Calculated properties

Calculations on V4Mn3NaO12 (C2/m) with r2SCAN+U yield a mean Bader charge (Na) of 0.89 e, a mean Bader charge (Mn) of 1.76 e, a mean Bader charge (V) of 2.14 e and a mean Bader charge (O) of -1.23 e.

Calculations on Nb5TiC5 (C2/m) with r2SCAN yield a mean Bader charge (Ti) of 1.78 e, a mean Bader charge (Nb) of 1.51 e and a mean Bader charge (C) of -1.87 e.

With r2SCAN+rVV10, we obtain for YNa3I6 (C2) a mean Bader charge (Na) of 0.86 e, a mean Bader charge (Y) of 1.99 e and a mean Bader charge (I) of -0.76 e.

With r2SCAN, we obtain for CuBO2 (I-42d) a mean Bader charge (Cu) of 0.69 e, a mean Bader charge (B) of 2.44 e and a mean Bader charge (O) of -1.57 e.

With r2SCAN, we obtain for Si2CN4 (Aea2) a mean Bader charge (Si) of 3.24 e, a mean Bader charge (C) of 2.01 e and a mean Bader charge (N) of -2.12 e.

With r2SCAN, we obtain for Zr4HfSc2 (R3m) a mean Bader charge (Sc) of 0.99 e, a mean Bader charge (Hf) of -0.17 e and a mean Bader charge (Zr) of -0.41 e.

Calculations on Sn2MnTi6 (P-62m) with r2SCAN yield a mean Bader charge (Ti) of 0.94 e, a mean Bader charge (Mn) of -2.31 e and a mean Bader charge (Sn) of -1.65 e.

Calculations on HgLa2S4 (C2/m) with r2SCAN+rVV10 yield a mean Bader charge (La) of 1.95 e, a mean Bader charge (Hg) of 0.52 e and a mean Bader charge (S) of -1.11 e.